Simulation summary

| Formula | Symmetry | Case | Theory | Result |
|---|---|---|---|---|
| CrNi2Ir | #123 | - | r2SCAN meta-GGA | 11 component of the elastic stiffness tensor in Voigt notation 341 GPa; 12 component of the elastic stiffness tensor in Voigt notation 157 GPa; 13 component of the elastic stiffness tensor in Voigt notation 172 GPa; 33 component of the elastic stiffness tensor in Voigt notation 335 GPa; 44 component of the elastic stiffness tensor in Voigt notation 178 GPa; 66 component of the elastic stiffness tensor in Voigt notation 134 GPa |
| Mg2MoIr5B2 | P4/mbm | 193Ir Mössbauer spectrum | r2SCAN meta-GGA | site-averaged isomer shift δ_IS (rel. to Ir metal) 0.08 mm/s |
| Sc3Ru3BP2 | P-62m | - | r2SCAN meta-GGA | imaginary part of the interband dielectric function at 0.5 eV 13; imaginary part of the interband dielectric function at 0.75 eV 13; imaginary part of the interband dielectric function at 1 eV 28; imaginary part of the interband dielectric function at 1.25 eV 21; imaginary part of the interband dielectric function at 1.5 eV 19; imaginary part of the interband dielectric function at 2 eV 28 |
| Ge3AsTe4 | Imm2 | - | r2SCAN+rVV10 | Drude plasma frequency 4.68 eV; rms Fermi velocity ⟨v_F²⟩^(1/2) 8.26 ×10⁵ m/s; electrical resistivity times electron MFP 20.5 ×10⁻¹⁶ Ω m²; lowest plasma frequency ω_p 4.58 eV; ħω_p (max) 4.88 eV; ρλ product along the best axis 19.3 ×10⁻¹⁶ Ω m² |
| AgMg2WO6 | #1 | - | r2SCAN shifted to the HSE06 gap | calculated absorption onset energy minus bandgap 0.02 eV; absorption threshold for vertical transitions at α = 10 μm⁻¹ 1.77 eV; α_direct at λ = 589 nm 30 per μm; theoretical maximum power conversion efficiency of a 0.5 μm thick solar cell from direct absorption 30.9 % |
| CaFe3F9 | #11 | - | r2SCAN+U | total magnetic moment per atom 0.00 μB/atom |
| SnIrTe | #14 | - | r2SCAN meta-GGA | effective mass m_n* for electrons 12° away from [101] 0.44 m₀; electron effective mass along b 0.64 m₀; effective mass m_n* for electrons 11° away from [10−1] 0.94 m₀ |
| Cu3SiSe4 | #121 | - | r2SCAN meta-GGA | calculated band gap E_g 0.00 eV |